DFT results

Compound & Space group & System & Functional & Remark & Ionisation energy [eV] \\
\hline
SnGeO4 & P-421m & (100) facet, 6.9 Å thick layer & DFT (r2SCAN) & - & 8.42 \\
BaNCSCl & P21/m & (010) surface, 4.6 Å film & PBEsol+D3 & - & 6.45 \\
TlGaSSe & - & neutral selenium-site vacancy (V(Se)) in a sheet, 36-atom supercell & HSE06@PBE & doubtful & 6.19 \\
RbAuO2 & Cmcm & (100) facet, 9.4 Å thick layer & DFT-PBE & - & 3.49 \\
anatase-type ZrO2 & I41/amd & (110) surface, 7.1 Å film & rSCAN & - & 6.20 \\
Janus SnSSe & P3m1 & sheet, 4 layers & PBE+D3 & doubtful & 5.42 \\
BaSb2O6 & P-31m & (11-20) surface, 10.8 Å film & DFT-PBE & - & 6.98 \\
BN & Fmm2 & sheet, 2 layers & HSE06@PBE & - & 6.55 \\